Within rev-vdW-DF2, a sheet of 1T-VS2 [P-3m1] (1 layer) is found to have a density of states N(E) averaged over approximately E$_F$ ± 0.2 eV of 0.790 states/eV per atom.
The (110) surface of rock-salt TiN [Fm-3m] (7.5 Å film) was studied in rVV10, where its density of states N(E) averaged over approximately E$_F$ ± 0.2 eV equals 0.545 states/eV per atom.
Within PBEsol, Cu6 Zn1 [C2/m, no. 12] is found to have a density of states N(E) averaged over approximately E$_F$ ± 0.2 eV of 0.294 states/eV per atom.
Within LDA, TaNbN2 [Imm2] is found to have a density of states N(E) averaged over approximately E$_F$ ± 0.2 eV of 0.077 states/eV per atom.
ZrGe [P63/mmc] was studied in AM05, where its density of states N(E) averaged over approximately E$_F$ ± 0.2 eV equals 0.362 states/eV per atom and its Fermi-surface average of v$_F$ equals 4.389 10⁵ m/s.
Within PBE, the (001) surface of WPt [Pmma] (10.0 Å film) is found to have a density of states N(E) averaged over approximately E$_F$ ± 0.2 eV of 0.824 states/eV per atom.
A slab model of the (110) surface of Au1 Pt1 (about 8 Å thick, with Ti for the outermost Au) was studied in LDA, where its density of states N(E) averaged over approximately E$_F$ ± 0.2 eV equals 0.863 states/eV per atom.
Within PBEsol, the (10-10) surface of α-tantalum hemicarbide (13.5 Å film) is found to have a density of states N(E) averaged over approximately E$_F$ ± 0.2 eV of 0.656 states/eV per atom.
Within PBE, the (1 0 0) surface of N2 Ta1 W1 [Imm2, no. 44] (7.3 Å film) is found to have a density of states N(E) averaged over approximately E$_F$ ± 0.2 eV of 0.490 states/eV per atom.
Within PBE, the (11-20) surface of AlB2-type yttrium diboride [P6/mmm, no. 191] (8.2 Å film) is found to have a density of states N(E) averaged over approximately E$_F$ ± 0.2 eV of 0.367 states/eV per atom.
Within rev-vdW-DF2, the (1 0 0) surface of Pd1 Pt1 W1 [Imm2, no. 44] (6.9 Å film) is found to have a density of states N(E) averaged over approximately E$_F$ ± 0.2 eV of 0.763 states/eV per atom.
The (1 1 0) surface of alpha-aluminum (9.9 Å film) was studied in r2SCAN, where its density of states N(E) averaged over approximately E$_F$ ± 0.2 eV equals 0.476 states/eV per atom.